First-principles data

| compound | symmetry | case | theory | remark | result |
|---|---|---|---|---|---|
| (10-14) MnCl2 | - | reaction Mn(PEt3)* + PEt3(g) → Mn(PEt3)2* at a top Mn atom (originally bonded to 5 Cl), surface area of 1.58 nm² per cell | RPBE//r2SCAN+rVV10 | not checked against measurements; a state may be metastable | energy of reaction for ligand uptake 0.61 eV |
| amorphous In-Zn oxide (In:Zn = 1:5) | - | O atom (bonded to 4 Zn; 3.76 Å from the defect) at interstitial H (charge -1; as a hydroxyl; nearest metals Zn at 2.4 Å, Zn at 2.4 Å, Zn at 2.4 Å, Zn at 2.6 Å and Zn at 2.7 Å) | HSE06 on r2SCAN geometries | such values missed their lab check; a learned potential made the glass; metals trap two of the electrons, and in HSE06 such forms are almost never as stable as charge +1; includes a lasting rearrangement of the glass | NQCC C_Q for ¹⁷O -1.63 MHz |
| wet chemical oxidation of the Si-Si bond in silicon (cluster model Si(SiH3)(OH)2-SiH3) by aqueous HO2⁻ | - | 1 M etchant, +2 explicit H2O, multi-step oxidation | B3LYP-D4/C-PCM | this method missed its lab check | free energy difference at 25 °C between the two points that fix the ωB97M-V barrier (upper minus lower) 33.8 kJ/mol |
| bare Cu2O(111) | - | C atom (in C5H8N2; bonded to H, C and N; one of 2 alike) of reacted 1,3-dimethylimidazol-2-ylidene (turned into C5H8N2O (with O from the slab, with no bond to the surface)), coverage 0.81 per nm² | r2SCAN ΔSCF on r2SCAN+rVV10 geometries | not checked against measurements; another termination may be more stable; the surface is metastable, as it has a lower form; includes a rearrangement of the slab; other products may be lower | initial-state part of the C 1s shift (relative to C bonded to H, C and N in gaseous IMe) 1.77 eV |
| Nb4N3 | I4/mmm | solute Fe atoms, rich limits from the elemental reference phases or the onset of spontaneous vacancy formation, neglecting secondary compound phases | PBEsol on r2SCAN geometries | not checked against measurements | Q_int (equilibrium, Nb-rich, from the most stable site) 3.71 eV; Q_int (equilibrium, N-rich, from the most stable site) 5.75 eV |
| bare (001) surface of C54-TiSi2 | - | C atom (bonded to 2 H, N and C; one of 6 alike) of intact adsorbed Ta(NtBu)(NEt2)3, areal coverage of 0.64 per square nanometer | r2SCAN ΔSCF on r2SCAN+rVV10 geometries | its lab check passed, but had no case like this; the thin slab distorts; the surface is metastable, as it has a lower form; partly dissociated, with a bond stretched by over 18%; at best metastable, as a reacted form is lower; a bond of the surface opens | E_B(C 1s) (E_F = 0, calibrated to one experimental line) 285.61 eV |
| amorphous In-Ga-O with In:Ga = 1:2 | - | O atom (bonded to 3 In and 1 Ga; 2.95 Å from the defect) at an O vacancy holding one H (charge +1; as H on metal; the missing O was bonded to 1 In and 2 Ga; nearest metals Ga at 1.9 Å, In at 2.3 Å, Ga at 2.5 Å, Ga at 2.8 Å and Ga at 3.5 Å) | DFT-r2SCAN | such values missed their lab check; a learned potential made the glass | NQCC C_Q for ¹⁷O 1.53 MHz; asymmetry parameter of the nuclear quadrupole interaction 0.87 |
| amorphous 1:1:4 indium-gallium-zinc oxide | - | O atom (of a hydroxyl; neighbours Ga at 1.92 Å (which has 5 O), Zn at 2.00 Å (4 O), In at 2.35 Å (6 O); H at 1.008 Å; 1.01 Å from the defect) at interstitial H (charge +1; as a hydroxyl; nearest metals Zn at 2.4 Å, Ga at 2.4 Å, Zn at 2.6 Å, In at 2.7 Å and Ga at 2.8 Å) | r2SCAN with half a core hole | such values missed their lab check; a learned potential made the glass; includes a lasting rearrangement of the glass | shift in the O K-edge absorption threshold with respect to the same atom without the defect 1.95 eV; ΔE_centroid (O K-edge XAS, relative to the same atom without the defect) 1.24 eV |
| amorphous 1:2:1 indium-gallium-zinc oxide | - | O atom (bonded to 3 Ga; 3.53 Å from the defect) at interstitial H (charge +1; as a hydroxyl; nearest metals Ga at 2.3 Å, Ga at 2.4 Å, In at 2.8 Å, Ga at 2.9 Å and In at 3.0 Å) | DFT-r2SCAN | not checked against measurements; a learned potential made the glass; includes a lasting rearrangement of the glass; without the cell's charged background, about 0.2 eV higher per unit of positive charge; with the core hole its sign may differ | initial-state chemical shift of the O 1s binding energy from its mean in the defect-free film 0.03 eV; O 1s binding energy shift in the initial-state approximation, relative to the same atom without the defect 0.08 eV |
| gaseous AsMe2(NEtMe) | - | name: (ethylmethylamino)dimethylarsine | ωB97X-D3(BJ) | - | shortest distance from the central arsenic atom to a ligand carbon atom 1.952 Å; longest centre–ligand distance r_max(As–C) 1.962 Å; d(As–N) 1.847 Å; C–As–C valence angle 96 degrees; minimum C-As-N angle 99 degrees; max. bond angle C-As-N 102 degrees |
| reaction NH2OH + SiH3(GeH3) → SiH2(GeH3)(ONH2) + H2 in aqueous solution | - | undissociated species, c = 1 mol/L, pure H2O as implicit solvent only | LC-ωPBE-D3(BJ)/SMD//B3LYP-D4 | checked against only a few measurements | Gibbs free energy change for the reaction at 25 °C -35.4 kJ/mol |
| solid Co(C7H10N2)2(C8H5F3NO)2 (C7H10N2 has SMILES CN(C)c1ccncc1, C8H5F3NO has SMILES [O-]C(=Cc1ccccn1)C(F)(F)F) | - | molecular crystal, SG P-1, 1 f.u./primitive cell | rev-vdW-DF2 | this method missed its lab check on differences between like compounds; probably too high, as the crystal has no thermal expansion or disorder; a free molecule has an imaginary mode; a very soft mode may overstate the entropy and pressure | entropy of sublimation at 298 K and 1 bar 328 J/(mol K) |
| Co | P63/mmc | free-standing 0.79 nm thick (0001) film, 4 atomic layers, with 9.6 O atoms/nm² adsorbed in an ordered layer on the top face | DFT-PBEsol | this method missed its lab check on elements' work functions | average work function of the top and bottom surfaces 5.56 eV |
| wurtzite ZnO | P63mc | Ag on Zn's site next to a vacancy of Zn, charge +1, spin 1, about C1 symmetry, nucleus: Zn with 4 O at 1.94 to 2.02 Å, 3.97 Å from the atom with the most spin | DFT-HSE06 | the ground state is unsure | ⁶⁷Zn quadrupolar coupling constant C_Q 18.5 MHz; nuclear quadrupole coupling asymmetry η 0.30; spin-up minus spin-down electron count in the atom's Voronoi cell 0.007 electrons; atomic s spin population ρ_s (PAW sphere) -0.005 electrons; p-orbital spin population in the atom's PAW sphere -0.005 electrons; d-orbital spin population in the atom's PAW sphere 0.018 electrons |
| monoclinic ZrO2 | P2_1/c | Nb–F complex (Nb_Zr–F_i), charge +1, spin 1/2, about C1 symmetry, nucleus: Zr with 7 O at 2.07 to 2.26 Å, 2.2 Å from the atom with the most spin | PBEsol on HSE06 geometries | a lower, rearranged state exists; the isotropic part lacks core polarization | ⁹¹Zr anisotropic hyperfine coupling constant b (A∥ = a + 2b) 0.48 MHz |
| Mo diffusion along the Σ = 9 (114)[1-10] symmetric tilt boundary in body-centered cubic W | - | - | RPBE | the same calculation in r2SCAN missed its lab check | energy of Mo in the substitutional position above its ground-state configuration there 0.00 eV; relative energy of the substitutional Mo–vacancy pair on W sites, referenced to the most stable Mo state there 2.01 eV; Mo interstitial(cy) energy relative to the Mo ground-state configuration there 1.68 eV |